Simulation summary

DFT-r2SCAN gives La2NBr3 [Ibam] a formation energy from the elements of -2.22 eV atom⁻¹.
DFT-r2SCAN gives Zr$_{5}$Hf [P-62m] an average volume per atom of 23.3 Å³ per atom.
r2SCAN+rVV10 gives Ba$_{2}$N$_{2}$Cl [C2/c] a ratio of the highest to the intermediate plasma energy ħω_p of 2.8.
DFT-r2SCAN predicts that U$_{3}$ThB$_{8}$ [P6/mmm] has an average volume per atom of 11.7 Å³ per atom.
LDA against the same structure gives SnCdCa [P-62m] (compare: structure) a total energy in the local density approximation minus that of the lower structure in the attempt's report of 25 meV/atom.
DFT-r2SCAN predicts that ScNi2Si3 [I4/mmm] has a width of the spectral range with hyperbolic behavior of 0.00 eV, a C*$_{ab}$ of 3, a L* of 74, a CIE a* of 3, a CIELAB b* of 2 and a smallest principal plasma frequency ħω_p of 2.43 eV.
r2SCAN, of the electrons alone, at long wavelengths gives Hf$_{3}$Er$_{4}$O$_{12}$ [P-1] a refraction index of 2.019 and a refractive index anisotropy (Δn) of 0.047.
r2SCAN with independent particles and HSE06's gap, where absorption reaches 1 per μm predicts that sulvanite-type Cu3TaS4 [P-43m] (remark: by direct transitions alone, 0.53 eV above the indirect gap) has a threshold energy hν for an absorption coefficient of 1 per micron of 3.46 eV.
r2SCAN+rVV10 gives 2H-NbLiS$_{2}$ [P6$_{3}$/mmc] a crystal density of 4.34 g/cc, an energy relative to the most stable decomposition products of -66 meV/atom and an E$_{coh}$ per atom of 5.16 eV atom⁻¹.
r2SCAN with independent particles and HSE06's gap, where absorption reaches 1 per μm predicts that TaCu$_{2}$RbS$_{4}$ [Ama2] has a threshold energy hν for an absorption coefficient of 1 per micron of 3.33 eV.
rev-vdW-DF2 gives KAsS$_{2}$ [C2/c] a crystal density of 2.67 g/cc and an energy relative to the most stable decomposition products of 17 meV/atom.
DFT-r2SCAN gives Pt5SiSb [P4/mmm] an average volume per atom of 16.1 Å³ per atom.
r2SCAN+rVV10 with independent particles and HSE06's gap, where absorption reaches 1 per μm gives orthorhombic GeS (remark: 0.68 eV above the gap) a threshold energy hν for an absorption coefficient of 1 per micron of 2.37 eV.
PBEsol, on the structure from r2SCAN, of the electrons alone, at long wavelengths gives SnCaP$_{2}$Se$_{6}$ [P-1] a PBEsol refractive index of 3.040 and a PBEsol birefringence of 0.132.
r2SCAN+rVV10 predicts that BiMnNa [Cmcm] has a maximum local moment m$_{max}$ of 4.25 Bohr magnetons, a magnetisation μ$_{0M}$ of 0.00 T and an energy of the lowest non-ferromagnetic order relative to the ferromagnetic state of -274 meV per magnetic atom. As measured, BiMnNa (PbFCl type, P4/nmm) has an ordered moment of 4.58 μB (for Mn, extrapolated to 0 K).
r2SCAN+rVV10 predicts that ZnSb$_{2}$O$_{3}$Cl$_{2}$ [Pnma] has a calculated VBM–CBM gap of 4.24 eV.
DFT-HSE06 predicts that BeAsP [P2$_{1}$] has an electronic contribution to the dielectric constant of 8.14, a wavenumber of the lowest optical phonon at the Γ point of 145 cm^-1 and a highest optical phonon frequency for q → 0 including the nonanalytic term of 641 cm^-1.
DFT-r2SCAN gives norbergite (Mg$_{3}$SiO$_{4}$F$_{2}$) (remark: without LO-TO splitting) a top zone-centre optical mode of 991 cm^-1.
r2SCAN+rVV10 gives AuVTi$_{2}$ [P4$_{2}$/mmc] a crystal density of 9.08 g/cc, an energy relative to the most stable decomposition products of -3 meV/atom, an E$_{coh}$ per atom of 4.97 eV atom⁻¹ and a Fermi-level density of states of 0.70 per eV per atom.
DFT-r2SCAN gives Lu$_{4}$B$_{2}$O$_{15}$C$_{3}$ [C2/c] (remark: without LO-TO splitting) a top zone-centre optical mode of 1618 cm^-1.
DFT-PBE gives RhMo$_{3}$ [Pm-3n] a formation energy from the elements of 0.00 eV atom⁻¹.
DFT-PBEsol gives SnSc$_{2}$C [P6$_{3}$/mmc] an intrinsic resistivity at 300 K of 26.0 uOhm cm.
r2SCAN with spin-orbit coupling predicts that TlGe$_{2}$I$_{5}$ [I4/mcm] has a r2SCAN spin splitting at the valence band maximum of 0.000 meV, a Rashba parameter at the VBM (r2SCAN) of 0.00 eV Å, a conduction-band-edge spin splitting calculated with r²SCAN of 0.000 meV, a CBM Rashba splitting parameter calculated with r²SCAN of 0.00 eV Å and a valley splitting at the valence band maximum (r2SCAN) of 0.000 meV.
DFT-PBEsol gives PdBa [P6$_{3}$/mmc] a logarithmically averaged phonon energy ħω_log of 7.5 meV and a λ × mean-squared phonon energy of 9 meV².